First-principles data

r2SCAN predicts that ZrZn11Al (C2/m) has an average Bader volume per Zr atom of 16.8 Å^3, an average Bader volume per Zn atom of 15.0 Å^3 and an average Bader volume per Al atom of 10.0 Å^3.

r2SCAN+rVV10 predicts that triclinic Lu(NH<sub>3</sub>)Br<sub>3</sub> (P-1) has an average Bader volume per Lu atom of 13.8 Å^3, an average Bader volume per N atom of 17.5 Å^3, an average Bader volume per H atom of 3.9 Å^3 and an average Bader volume per Br atom of 39.3 Å^3.

r2SCAN predicts that tetragonal ScHfIn<sub>2</sub> (P4/mmm) has an average Bader volume per Sc atom of 13.9 Å^3, an average Bader volume per Hf atom of 18.8 Å^3 and an average Bader volume per In atom of 27.1 Å^3.

r2SCAN gives Nb3RuIr2 (Cmmm) an average Bader volume per Nb atom of 12.9 Å^3, an average Bader volume per Ru atom of 17.2 Å^3 and an average Bader volume per Ir atom of 19.6 Å^3.

r2SCAN gives orthorhombic CaPtAgAl<sub>5</sub> (Imm2) an average Bader volume per Ca atom of 14.5 Å^3, an average Bader volume per Pt atom of 38.9 Å^3, an average Bader volume per Ag atom of 31.8 Å^3 and an average Bader volume per Al atom of 12.7 Å^3.

r2SCAN+U gives triclinic Yb<sub>2</sub>CuGe<sub>4</sub>O<sub>12</sub> (P-1) an average Bader volume per Yb atom of 12.4 Å^3, an average Bader volume per Cu atom of 10.5 Å^3, an average Bader volume per Ge atom of 7.8 Å^3 and an average Bader volume per O atom of 15.0 Å^3.

r2SCAN+rVV10 predicts that Cs2BeZrSe4 (Fddd) has an average Bader volume per Cs atom of 40.7 Å^3, an average Bader volume per Be atom of 2.6 Å^3, an average Bader volume per Zr atom of 15.6 Å^3 and an average Bader volume per Se atom of 43.0 Å^3.

r2SCAN predicts that orthorhombic Sr<sub>2</sub>CaPd (Pnma) has an average Bader volume per Sr atom of 28.1 Å^3, an average Bader volume per Ca atom of 32.7 Å^3 and an average Bader volume per Pd atom of 58.0 Å^3.

r2SCAN gives PtSi64 (P-43m) an average Bader volume per Pt atom of 20.6 Å^3 and an average Bader volume per Si atom of 20.0 Å^3.

r2SCAN predicts that monoclinic Rb<sub>3</sub>TlO<sub>3</sub> (C2/m) has an average Bader volume per Rb atom of 26.7 Å^3, an average Bader volume per Tl atom of 21.2 Å^3 and an average Bader volume per O atom of 19.3 Å^3.

r2SCAN predicts that Zr3TaNi2 (Fmm2) has an average Bader volume per Zr atom of 16.2 Å^3, an average Bader volume per Ta atom of 22.5 Å^3 and an average Bader volume per Ni atom of 16.7 Å^3.

r2SCAN+U gives tetragonal Cs<sub>2</sub>InV<sub>2</sub>F<sub>7</sub> (I4/mmm) an average Bader volume per Cs atom of 32.8 Å^3, an average Bader volume per In atom of 24.5 Å^3, an average Bader volume per V atom of 10.2 Å^3 and an average Bader volume per F atom of 13.9 Å^3.